First-principles data

A defect pair of H in an interstitial position and N incorporated on the O sublattice (H(i)–N(O)) in alpha-quartz silica in P3_221 (charge +1, spin 1/2, about C1 symmetry, nucleus: O with 2 Si at 1.58 to 1.62 Å, 2.77 Å from the atom with the most spin) was studied in r2SCAN on HSE06 geometries (remark: in a test radical the isotropic part was over 25% off the all-electron value), where its ¹⁷O hyperfine coupling (Axx + Ayy + Azz)/3 equals -1.24 MHz and its electron–nuclear dipolar coupling constant T for ¹⁷O (A∥ = A_iso + 2T) equals -5.14 MHz. As on Hf's site in monoclinic HfO2 in P21/c (charge -2, spin 1/2, about C1 symmetry, nucleus: O with 3 Hf at 2.04 to 2.14 Å, 3.31 Å from the atom with the most spin) was studied in PBEsol on HSE06 geometries (remark: this charge is never the stable one), where its ¹⁷O hyperfine coupling (Axx + Ayy + Azz)/3 equals -12.5 MHz, its electron–nuclear dipolar coupling constant T for ¹⁷O (A∥ = A_iso + 2T) equals -2.95 MHz, its nuclear quadrupole coupling constant of ¹⁷O equals 0.66 MHz and its net spin within the atom's Voronoi cell equals 0.038 electrons. Within r2SCAN on HSE06 geometries, a Zn antisite on the Ga site (Zn(Ga)) in monoclinic IGZO (InGaZnO4) in P2/m (Ga and Zn ordered in rows, charge +1, spin 1, about Cs symmetry, nucleus: O with 1 Ga at 1.93 Å and 2 Zn at 2.05 to 2.08 Å, with the most spin, mean of 2 alike) (remark: a mean over unlike nuclei or directions; in a test radical the isotropic part was over 25% off the all-electron value) is found to have a ¹⁷O hyperfine coupling (Axx + Ayy + Azz)/3 of 3.69 MHz and an electron–nuclear dipolar coupling constant T for ¹⁷O (A∥ = A_iso + 2T) of -25.5 MHz. Within HSE, a Ga interstitial (Ga(i)) in beta-gallium(III) oxide in C2/m (charge +2, spin 1/2, about Cs symmetry, nucleus: O with 4 Ga at 1.90 to 2.17 Å, 2.93 Å from the atom with the most spin) (remark: this charge is never the stable one) is found to have a ¹⁷O hyperfine coupling (Axx + Ayy + Azz)/3 of -77.5 MHz, an electron–nuclear dipolar coupling constant T for ¹⁷O (A∥ = A_iso + 2T) of -9.91 MHz, a nuclear quadrupole coupling constant of ¹⁷O of -2.68 MHz, an asymmetry parameter of the electric-field-gradient (EFG) tensor of 0.56, a net spin within the atom's Voronoi cell of 0.069 electrons and a s-orbital spin population in the atom's PAW sphere of 0.009 electrons. Si on Hf's site in HfSiO4 in I41/amd (charge -1, spin 1/2, about C1 symmetry, nucleus: O with 1 Si at 1.59 Å and 1 Hf at 2.08 Å, 2.7 Å from the atom with the most spin) was studied in r2SCAN on HSE06 geometries (remark: in a test radical the isotropic part was over 25% off the all-electron value), where its ¹⁷O hyperfine coupling (Axx + Ayy + Azz)/3 equals -60.6 MHz and its electron–nuclear dipolar coupling constant T for ¹⁷O (A∥ = A_iso + 2T) equals -5.13 MHz. A defect pair of an O monovacancy and Al incorporated on the Ti sublattice (V(O)–Al(Ti)) in rutile titanium dioxide (charge 0, spin 1/2, about C1 symmetry, nucleus: O with 3 Ti at 1.86 to 2.00 Å, 2.0 Å from the atom with the most spin) was studied in DD-PBE0 on HSE06 geometries, where its ¹⁷O hyperfine coupling (Axx + Ayy + Azz)/3 equals 7.35 MHz, its electron–nuclear dipolar coupling constant T for ¹⁷O (A∥ = A_iso + 2T) equals -3.98 MHz and its net spin within the atom's Voronoi cell equals 0.016 electrons. Within r2SCAN on HSE06 geometries, a defect pair of an O monovacancy and an Al monovacancy (V(O)–V(Al)) in theta-aluminum oxide in C2/m (charge +1, spin 1, on the Al site with 4 O at a mean 1.77 Å and the O site with 3 Al at a mean 1.83 Å, about C1 symmetry, nucleus: O with 3 Al at 1.79 to 1.93 Å, 3.07 Å from the atom with the most spin) (remark: in a test radical the isotropic part was over 25% off the all-electron value) is found to have a ¹⁷O hyperfine coupling (Axx + Ayy + Azz)/3 of -35.9 MHz and an electron–nuclear dipolar coupling constant T for ¹⁷O (A∥ = A_iso + 2T) of -38.4 MHz. A vacancy of Ge in alpha-quartz GeO2 in P3121 (charge -3, spin 1/2, about C1 symmetry, nucleus: O with 2 Ge at 1.74 to 1.75 Å, 2.95 Å from the atom with the most spin) was studied in HSE (remark: this charge is never the stable one), where its ¹⁷O hyperfine coupling (Axx + Ayy + Azz)/3 equals -7.19 MHz, its electron–nuclear dipolar coupling constant T for ¹⁷O (A∥ = A_iso + 2T) equals -2.07 MHz, its nuclear quadrupole coupling constant of ¹⁷O equals -7.49 MHz, its asymmetry parameter of the electric-field-gradient (EFG) tensor equals 0.63, its net spin within the atom's Voronoi cell equals 0.011 electrons and its s-orbital spin population in the atom's PAW sphere equals 0.001 electrons. H in an interstitial position (H(i)) in m-zirconium dioxide (charge 0, spin 1/2, about C1 symmetry, nucleus: O with 4 Zr at 2.15 to 2.26 Å, 3.88 Å from the atom with the most spin) was studied in HSE (remark: this charge is never the stable one), where its ¹⁷O hyperfine coupling (Axx + Ayy + Azz)/3 equals -0.81 MHz, its electron–nuclear dipolar coupling constant T for ¹⁷O (A∥ = A_iso + 2T) equals -2.83 MHz, its nuclear quadrupole coupling constant of ¹⁷O equals -0.63 MHz, its asymmetry parameter of the electric-field-gradient (EFG) tensor equals 0.38, its net spin within the atom's Voronoi cell equals 0.030 electrons and its spin-up minus spin-down p occupation in the atom's PAW sphere equals 0.009 electrons. A defect pair of a Zn monovacancy and Cu incorporated on the Zn sublattice (V(Zn)–Cu(Zn)) in wurtzite zinc oxide (charge 0, spin 3/2, about C1 symmetry, nucleus: O with 3 Zn at 2.00 to 2.01 Å, 3.89 Å from the atom with the most spin) was studied in PBEsol on HSE06 geometries (remark: another electronic state than HSE06's; sensitive to the k-mesh), where its ¹⁷O hyperfine coupling (Axx + Ayy + Azz)/3 equals -4.63 MHz, its electron–nuclear dipolar coupling constant T for ¹⁷O (A∥ = A_iso + 2T) equals -15.5 MHz, its nuclear quadrupole coupling constant of ¹⁷O equals -1.41 MHz and its net spin within the atom's Voronoi cell equals 0.347 electrons. La incorporated on the Zr sublattice (La(Zr)) in monoclinic HZO (HfZrO4) in Pc (polar orthorhombic phase, Hf and Zr in alternate (001) planes, charge 0, spin 1/2, about C1 symmetry, nucleus: O with 1 Zr at 2.12 Å, 2 Hf at 2.13 to 2.24 Å and 1 La at 2.44 Å, 4.67 Å from the atom with the most spin) was studied in PBEsol on HSE06 geometries (remark: a lower, rearranged state exists), where its ¹⁷O hyperfine coupling (Axx + Ayy + Azz)/3 equals -2.71 MHz, its electron–nuclear dipolar coupling constant T for ¹⁷O (A∥ = A_iso + 2T) equals -4.72 MHz, its nuclear quadrupole coupling constant of ¹⁷O equals -1.36 MHz and its net spin within the atom's Voronoi cell equals 0.029 electrons. N incorporated on the O sublattice (N(O)) in bixbyite yttria (charge +2, spin 1/2, about C1 symmetry, nucleus: O with 4 Y at 2.17 to 2.35 Å, 4.65 Å from the atom with the most spin) was studied in DD-PBE0 on HSE06 geometries, where its ¹⁷O hyperfine coupling (Axx + Ayy + Azz)/3 equals -1.92 MHz, its electron–nuclear dipolar coupling constant T for ¹⁷O (A∥ = A_iso + 2T) equals -1.06 MHz, its nuclear quadrupole coupling constant of ¹⁷O equals -0.82 MHz and its net spin within the atom's Voronoi cell equals 0.006 electrons.